First-principles data

| Crystal | Case | Method | Remark | Result |
|---|---|---|---|---|
| m-ZrO2 (space group P21/c) with substitutional La at 3.12% of cation sites and H at 1.56% of anion sites | σ = 0, single SQS configuration, Zr31LaO63H | hybrid DFT (HSE06) | not checked against measurements | calculated band gap (counting any defect levels) 5.33 eV |
| bilayer GeI2 (parallel, AbC BcA stacking) | atomic planes listed from the bottom, A/B/C for anions and a/b/c for cations | rev-vdW-DF2 with spin-orbit coupling | not checked against measurements | calculated band gap 1.90 eV |
| NaCl-type SrO with 4 Mg substituted for Sr per 16 formula units | SG P1, 1 SQS cell, unstressed | HSE06 on r²SCAN+rVV10 geometries | not checked against measurements | calculated band gap 4.83 eV |
| bilayer of H-WSTe (S-W-Te from the bottom) in AbA CbC stacking | atomic planes listed from the bottom, A/B/C for anions and a/b/c for cations | r²SCAN+rVV10 | not checked against measurements; rough, as the gap is nearly or fully closed | calculated band gap 0.08 eV |
| wurtzite-type ZnO with beryllium substituted on 25% of the cation sites | (0001) film, +3% biaxial strain, Zn36Be12O48 SQS cell, homogeneous polarization switching via the h-BN-like structure | HSE06 on r²SCAN+rVV10 geometries | - | calculated band gap (at the transition state) 3.47 eV |
| wurtzite GaN co-doped with Mg (16.7% of cation sites) and Sn (16.7% of cation sites) | 0 GPa, one Ga32Mg8Sn8N48 quasirandom supercell, spatially uniform +P to −P switching through P6_3/mmc | HSE06 on r²SCAN+rVV10 geometries | - | calculated band gap (at the transition state) 1.74 eV |
| h-BN-like ZnO with 25% Ca substitution on the cation sublattice, layers constrained to be planar | film constrained in plane to the (0001) net of the wurtzite phase, equibiaxial strain +1%, alloy modeled by one Zn36Ca12O48 SQS | DFT (LDA) | the same calculation in HSE06 missed its lab check | calculated band gap (counting any defect levels) 1.82 eV |
| rock salt AlN with Ga on 4.17% of the cation sites and Y on 4.17% of the cation sites | stress-free, one quasi-random Al44Ga2Y2N48 cell | DFT (LDA) | the same calculation in HSE06 missed its lab check | calculated band gap (counting any defect levels) 3.72 eV |
| bilayer of ZrSSe (S-Zr-Se from the bottom) on PtSe2 in AbC BaC stacking | anion positions in capital letters, lowest plane first, strained to remove the lattice mismatch | HSE06 on r²SCAN+rVV10 geometries | not checked against measurements | calculated band gap 1.09 eV |
| Hf0.5Zr0.5O2:Tb (18.8 cat%) in the monoclinic P21/c phase with compensating V_O on 4.69% of sites | σ = 0, single SQS configuration, Hf13Zr13Tb6O61 | hybrid DFT (HSE06) | not checked against measurements; 4f levels left out | calculated band gap (counting any defect levels) 5.32 eV |
| polar Pca2₁ phase of HfO2 with 6.25 cat.% Ba and 6.25 cat.% Mo | zero stress, single Hf28Ba2Mo2O64 SQS, homogeneous polarization switching via the tetragonal phase | HSE06 on r²SCAN+rVV10 geometries | the tetragonal structure is distorted | calculated band gap (at the transition state) 3.38 eV |
| polar o-ZrO2 with 6.25% of the cations replaced by Ga and 1.56% of the O sites left vacant as compensation | epitaxially strained to the (001) plane of the polar phase at -1% biaxial strain, in its own lowest-energy orientation, single Zr30Ga2O63 SQS | r²SCAN+rVV10 | not checked against measurements | calculated band gap (counting any defect levels) 4.08 eV |
| monoclinic (P21/c) Hf0.5Zr0.5O2 with Sc on 6.25% of the cation sites and P on 6.25% of the cation sites | stress-free, one quasi-random Hf14Zr14Sc2P2O64 cell | hybrid DFT (HSE06) | not checked against measurements | calculated band gap (counting any defect levels) 5.46 eV |
| h-BN-like bulk Zn0.67Mg0.33O (layers kept flat) with 8.33% of the cations replaced by Na and 4.17% of the O atoms removed for charge compensation | σ = 0, single SQS configuration, Zn28Mg16Na4O46 | DFT (LDA) | the same calculation in HSE06 missed its lab check | calculated band gap (counting any defect levels) 0.84 eV |
| polar Pca2₁ phase of HfO2 with 12.5 cat.% Sc and 6.25 cat.% Mo | stress-free, single Hf26Sc4Mo2O64 special quasirandom structure, lowest-barrier path found without constraints for polarization reversal in 32 formula units | HSE06 on r²SCAN+rVV10 geometries | the saddle is unconfirmed | calculated band gap (at the transition state) 3.49 eV |
| polar o-HfO2 with 6.25% of the cations replaced by Sc and 1.56% of the O sites left vacant as compensation | (111) layer, +3% biaxial strain, one quasi-random Hf30Sc2O63 structure, lowest polarization-inversion path found with no constraint on the path, 32 formula units | HSE06 on r²SCAN+rVV10 geometries | the saddle is unconfirmed | calculated band gap (at the transition state) 5.55 eV |
| Y/Cl co-substituted tetragonal ZrO2 of space group P42/nmc, with Y on 3.12% of cation sites and Cl on 1.56% of anion sites | σ = 0, single SQS configuration, Zr31YO63Cl | DFT (PBEsol) | not checked against measurements | calculated band gap (counting any defect levels) 3.91 eV |
| monoclinic Hf0.5Zr0.5O2, space group P21/c, with Ca on 3.12% and Ta on 6.25% of cation sites | σ = 0, single SQS configuration, Zr15Hf14Ta2CaO64 | HSE06 on r²SCAN+rVV10 geometries | not checked against measurements | calculated band gap (counting any defect levels) 5.22 eV |
| zinc-blende phase of Al0.75Sc0.25N in which beryllium substitutes for 8.33% of the cations and oxygen for 8.33% of the anions | σ = 0, single SQS configuration, Al32Sc12Be4N44O4 | HSE06 on r²SCAN+rVV10 geometries | this method missed its lab check | calculated band gap (counting any defect levels) 4.05 eV |
| Al0.67Sc0.33N in the NaCl (B1) structure containing 4.17% magnesium and 4.17% titanium on the metal sites | σ = 0, single SQS configuration, Al28Sc16Ti2Mg2N48 | DFT (PBEsol) | the same calculation in HSE06 missed its lab check | calculated band gap (counting any defect levels) 0.95 eV |
| Ce:ZrO2 in the antipolar Pbca phase, 12.5 cation% Ce | epitaxially strained to the (111) plane of the polar phase at 0% biaxial strain, in its own lowest-energy orientation, single Zr28Ce4O64 SQS | r²SCAN+rVV10 | not checked against measurements | calculated band gap (counting any defect levels) 2.39 eV |
| rock-salt CaO with 8 Sr for Ca in 16 formula units | one quasi-random cell, stress-free, space group P1 | HSE06 on r²SCAN+rVV10 geometries | not checked against measurements | calculated band gap 4.97 eV |
| tetragonal (P42/nmc) Hf0.5Zr0.5O2 with Sc on 6.25% of the cation sites and H on 3.12% of the anion sites | stress-free, one quasi-random Hf15Zr15Sc2O62H2 cell | hybrid DFT (HSE06) | not checked against measurements | calculated band gap (counting any defect levels) 5.40 eV |
| an NbOI2-type monolayer of NbOI2 | at +4% strain along the metal-oxygen chain axis with the other axis held, relaxed from a polar start | r²SCAN+rVV10 | not checked against measurements | calculated band gap 1.43 eV |
| wurtzite Al0.75Sc0.25N with hafnium substituted on 6.25% of cation sites and a compensating cation-vacancy concentration of 2.08% of cation sites | (0001) layer, -1% biaxial strain, one quasi-random Al32Sc12Hf3N48 structure, lowest polarization-inversion path found with no constraint on the path, 48 formula units | HSE06 on r²SCAN+rVV10 geometries | - | calculated band gap (at the transition state) 3.59 eV |
| polar Pca2₁ phase of ZrO2 with 6.25 cat.% Mg and 12.5 cat.% Nb | no applied stress, one quasirandom Zr26Nb4Mg2O64 supercell, single-domain homogeneous reversal, Pbcm-mediated, O crossing from one side of the cation planes to the other | HSE06 on r²SCAN+rVV10 geometries | - | calculated band gap (at the transition state) 4.04 eV |
| h-BN-like ZnO with 8.33% Be substitution on the cation sublattice, layers constrained to be planar | film constrained in plane to the (0001) net of the wurtzite phase, equibiaxial strain +1%, alloy modeled by one Zn44Be4O48 SQS | HSE06 on r²SCAN+rVV10 geometries | this method missed its lab check | calculated band gap (counting any defect levels) 3.02 eV |
| Al,Gd-codoped polar orthorhombic (Pca2_1) Hf0.5Zr0.5O2 with Al on 3.12% and Gd on 3.12% of the cation sites and compensating vacancies on 1.56% of the O sites | no applied stress, one quasirandom Hf15Zr15AlGdO63 supercell, single-domain homogeneous reversal, Pbcm-mediated, O crossing from one side of the cation planes to the other | HSE06 on r²SCAN+rVV10 geometries | 4f levels left out | calculated band gap (at the transition state) 5.14 eV |
| AlN in the NaCl (B1) structure containing 4.17% lithium and 8.33% silicon on the metal sites | σ = 0, single SQS configuration, Al42Si4Li2N48 | DFT (r2SCAN) | the same calculation in HSE06 missed its lab check | calculated band gap (counting any defect levels) 4.38 eV |
| layered hexagonal (held flat) BeO with Mg on 4.17% of the cation sites | stress-free, one quasi-random Be46Mg2O48 cell | HSE06 on r²SCAN+rVV10 geometries | this method missed its lab check | calculated band gap (counting any defect levels) 7.60 eV |
| wurtzite ZnS with Cd on 50% of the cation sites | stress-free, one quasi-random Zn24Cd24S48 cell, lowest unconstrained path found for polarization reversal in 48 formula units | HSE06 on r²SCAN+rVV10 geometries | - | calculated band gap (at the transition state) 2.69 eV |
| perovskite-phase BaTiO3 with Mg occupying 1 of the Ti sites and La occupying 2 of the Ba sites in 8 formula units | most stable configuration found, cell and ions fully relaxed, Cm symmetry | DD-PBE0 on r²SCAN+rVV10 geometries | not checked against measurements | calculated band gap 3.74 eV |